Simulation summary

c-In2O3, point defect Rh_In, charge +1, spin 1/2, on the In site with 6 O at a mean 2.18 Å, about Ci symmetry, nucleus: In with 6 O at 2.11 to 2.29 Å, 3.34 Å from the atom with the most spin, mean of 2 alike
functional: r²SCAN on HSE06 geometries
remark: the sign means little, as η is near 1
indium-115 quadrupole coupling constant eQV_zz/h: -144 MHz

monoclinic HfO2 (P2_1/c, monoclinic), In_Hf-S_O pair, charge 0, spin 1/2, on the O site with 3 Hf at a mean 2.08 Å, about C1 symmetry, nucleus: In with 5 O at 2.07 to 2.38 Å and 1 S at 2.36 Å, part of the defect, 2.36 Å from the atom with the most spin
functional: PBEsol on HSE06 geometries
remark: this charge is never the stable one
indium-115 quadrupole coupling constant eQV_zz/h: -247 MHz
Voronoi spin population of the atom: 0.012 electrons

InGaZnO4 (P2/m, monoclinic), Li_Zn-Li_Zn pair, Ga and Zn ordered in rows, charge -1, spin 1/2, about Cs symmetry, nucleus: In with 6 O at 2.14 to 2.26 Å, 3.06 Å from the atom with the most spin
functional: r²SCAN on HSE06 geometries
indium-115 quadrupole coupling constant eQV_zz/h: 210 MHz
Voronoi spin population of the atom: -0.003 electrons